| Compound | Space group | System | Method | Result |
|---|---|---|---|---|
| BaSrSbI | R3m | - | PBEsol | lowest zone-centre optic mode frequency (negative when imaginary) 54.25 1/cm |
| CoIn6Bi2 | P-62m | (10-10) surface, 13.8 Å film | r2SCAN | average nearest-neighbor distance ⟨dNN⟩ 2.807 Å; film thickness measured between the outermost atomic centers 11.46 Å; smallest interatomic separation 2.628 Å |
| Sc6Sn2N | Fm-3m | - | HSE06 | computed electronic band gap 0.00 eV |
| Ti2HfMoC4 | C2/m | - | PBEsol | θD from elastic constants 743.3 K |